{"formula": "NaMoSi2O6", "sg": "P-1", "xc": "r²SCAN", "density [g/cm³]": 4.06, "cohesive energy [eV/atom]": 5.88}
{"formula": "tetragonal SrGe2", "sg": "P42/mmc", "xc": "r²SCAN", "density [g/cm³]": 5.04, "energy above competing phases [meV/atom]": 62, "cohesive energy [eV/atom]": 3.69, "states at Fermi level [per eV per atom]": 0.28}
{"formula": "Föppl-structure LiO", "xc": "GGA-PBE", "density [g/cm³]": 2.29, "energy above competing phases [meV/atom]": -29, "cohesive energy [eV/atom]": 3.77, "experiment": "density 2.36 g/cm³ (given as specific gravity)"}
{"formula": "rhombohedral VI3", "sg": "R-3", "xc": "r²SCAN", "density [g/cm³]": 4.77, "cohesive energy [eV/atom]": 2.82, "experiment": "density 5.2 g/cm³ (X-ray density)"}
{"formula": "hexagonal MnNiGe", "sg": "P-62m", "xc": "GGA-PBE", "density [g/cm³]": 7.82, "energy above competing phases [meV/atom]": 8, "cohesive energy [eV/atom]": 4.36, "states at Fermi level [per eV per atom]": 0.49}
{"formula": "orthorhombic KGa", "sg": "Pnma", "xc": "r²SCAN", "density [g/cm³]": 2.52, "energy above competing phases [meV/atom]": 74, "cohesive energy [eV/atom]": 1.96, "states at Fermi level [per eV per atom]": 0.27}
{"formula": "monoclinic AgPS3", "sg": "C2/m", "xc": "r2SCAN+D4", "density [g/cm³]": 3.69, "energy above competing phases [meV/atom]": 1}
{"formula": "Y2Cu3Be14", "sg": "R3m", "xc": "GGA-PBE", "density [g/cm³]": 4.00, "cohesive energy [eV/atom]": 3.90, "states at Fermi level [per eV per atom]": 0.32}
{"formula": "orthorhombic Cs3BiTe3", "sg": "Cmc21", "xc": "GGA-PBE", "density [g/cm³]": 4.09, "energy above competing phases [meV/atom]": 63, "cohesive energy [eV/atom]": 2.48}
{"formula": "rhombohedral K3Al2F9", "sg": "R3m", "xc": "r²SCAN", "density [g/cm³]": 2.86, "energy above competing phases [meV/atom]": 22, "cohesive energy [eV/atom]": 4.82}
{"formula": "rhombohedral Eu3As2O6", "sg": "R-3m", "xc": "r²SCAN", "density [g/cm³]": 6.93, "cohesive energy [eV/atom]": 5.06, "states at Fermi level [per eV per atom]": 0.16}
{"formula": "hexagonal TiNbS2", "sg": "P-6m2", "xc": "r²SCAN", "density [g/cm³]": 5.59, "energy above competing phases [meV/atom]": 32, "cohesive energy [eV/atom]": 5.62, "states at Fermi level [per eV per atom]": 0.59}
{"formula": "trigonal Mo2NiCuP4", "sg": "P-3m1", "xc": "r²SCAN", "density [g/cm³]": 6.54, "energy above competing phases [meV/atom]": 54, "cohesive energy [eV/atom]": 4.64, "states at Fermi level [per eV per atom]": 0.47}
{"formula": "tetragonal SrGa2S4", "sg": "I-4", "xc": "vdW-DF3-opt2", "density [g/cm³]": 3.54, "energy above competing phases [meV/atom]": 58}
{"formula": "Zr5Bi3Se", "sg": "P63/mcm", "case": "no spin", "xc": "r²SCAN", "density [g/cm³]": 9.44, "cohesive energy [eV/atom]": 4.87, "states at Fermi level [per eV per atom]": 0.564}
{"formula": "tetragonal Ba2WCu2P4", "sg": "P42/nnm", "xc": "r²SCAN", "density [g/cm³]": 5.87, "energy above competing phases [meV/atom]": -55, "cohesive energy [eV/atom]": 4.51}